PtTe2 [P-3m1], neutral H interstitial, 27-atom cell / GGA-PBEsol / DOS within ~0.4 eV of E_F 0.372 states/eV per atom
NbWAlC [P63mc], substitutional Cd on the Al site, site fraction 1/8 / r2SCAN meta-GGA / substitution energy 1.09 eV
In4AlPAs4(11-20) surface [R3m], 8.6-Å-thick slab / r2SCAN meta-GGA / electron affinity (EA) 3.97 eV
In4AlGa3P6As2 [Pm] / GGA-PBE / In2Ga2P3As–In2Al2P3As mixing energy (R3m endmembers as reference) 0.808 meV/atom